Within r²SCAN+rVV10, AlSeSi [#166] is found to have a m_h* (ab plane) of 2.1 m₀ and an effective mass of holes in the c direction of 0.18 m₀.
CdCl6CsMn [#5] was studied in r²SCAN+U+rVV10, where its hole band mass in a direction inclined at 3° to [100] equals 5.1 m₀, its hole effective mass along the b axis equals 31 m₀ and its hole eff. mass (3° from ab-plane normal) equals 42 m₀.
Within r²SCAN+rVV10, C13H12N4O2S2 [#2] is found to have a hole effective mass along the b axis of 6.1 m₀ and a hole effective mass along a* of 19 m₀.
Within r2SCAN meta-GGA, F6SeSr [#166] is found to have a m_h* (ab plane) of 2.3 m₀ and an effective mass of holes in the c direction of 0.94 m₀.
Fe2IrBr8 [Cm] was studied in r²SCAN+U+rVV10, where its hole effective mass along the b axis equals 2.4 m₀ and its effective mass of holes in the c direction equals 4.3 m₀.
AuBa2O6Sc [#166] was studied in r2SCAN meta-GGA, where its m_h* (ab plane) equals 3.0 m₀ and its effective mass of holes in the c direction equals 2.9 m₀.
Within r2SCAN meta-GGA, GeN3Sr3 [#148] is found to have a m_h* (ab plane) of 2.6 m₀ and an effective mass of holes in the c direction of 0.51 m₀.
BaGa4O7 [#176] was studied in r2SCAN meta-GGA, where its m_h* (ab plane) equals 1.9 m₀ and its effective mass of holes in the c direction equals 11 m₀.
Within r2SCAN meta-GGA, sorensenite (Na4Be2SnSi6O18·2H2O) is found to have a hole eff. mass (25° from ab-plane normal) of 3.9 m₀, a m*_h (3° off [10−1]) of 6.9 m₀ and a hole effective mass along the b axis of 11 m₀.
Ca3NP [#62] was studied in r2SCAN meta-GGA, where its hole effective mass along the b axis equals 0.79 m₀, its m_h* (∥ a) equals 0.83 m₀ and its effective mass of holes in the c direction equals 0.97 m₀.
Within r²SCAN+rVV10, K2NaH2IO6·4H2O [#2] is found to have a m*_h (14° off [011]) of 15 m₀ and a m*_h (26° off [1−11]) of 26 m₀.
Within r²SCAN+U, FeLiO4Pt [#74] is found to have a m_h* (∥ a) of 0.76 m₀, an effective mass of holes in the c direction of 5.1 m₀ and a hole effective mass along the b axis of 6.8 m₀.